[r2SCAN+U shifted to the HSE06 gap] CaMn₂SnO₆ in No. 146: refractive index at 589 nm (across c) = 3.24, refractive index at 589 nm (along c) = 3.37
[r2SCAN+U] Sr₃Mn₂PuO₉ in No. 164: energy above hull = 70 meV/atom, density = 6.62 g/cm³
[r2SCAN+rVV10] C₁₂H₅CrF₁₀O₂P in No. 2: volume = 11 Å³ per atom
[DFT (r2SCAN)] YbRuIrSi₂ in No. 119: volume = 16 Å³ per atom
[hybrid DFT (HSE06)] NbOIBr in No. 5: calculated band gap = 1.6 eV
[DFT (r2SCAN)] VMn₃Ga₂C₂ in No. 156: states at the Fermi level per eV per atom of its element (V 3d) = 0.45, states at the Fermi level per eV per atom of its element (Mn 3d) = 0.43, states at the Fermi level per eV per atom of its element (Ga 4s) = 0.006, states at the Fermi level per eV per atom of its element (Ga 4p) = 0.088, states at the Fermi level per eV per atom of its element (C 2p) = 0.022
[DFT (r2SCAN)] InRuF₆ in No. 148: net moment = 0.1 μB per atom
[DFT (r2SCAN)] Sc6IrIn5 in Immm: states at the Fermi level = 0.64 per eV per atom